| compound | symmetry | functional | remark | result |
|---|---|---|---|---|
| In7Bi3As2Sb2 | R3m | PET-MAD-S 1.6 (machine-learned potential) | - | volume 34.4 Å^3/atom |
| La$_2$Rh$_4$NiAs$_3$ | P-4m2 | PBEsol | - | mean density of states in a window of roughly ±0.2 eV centred on E$_F$ 0.800 states/eV per atom |
| LiAgMoO4 | I-4 | PBEsol | doubtful | hole eff. mass (directional harmonic avg.) 8.844 m₀ |
| TaPt2S2Se4 | P3m1 | r2SCAN+rVV10 | - | mean density of states in a window of roughly ±0.2 eV centred on E$_F$ 0.258 states/eV per atom |